formula, space group, case, method, ionization potential (IP) [eV]
AlAs7, P213, (100) surface, r2SCAN+rVV10, 5.05